crystal; symmetry; method; enthalpy of formation [eV atom⁻¹]
Fe2CoNiB2; Fmm2; MACE-MPA-0 (machine-learned potential); -0.25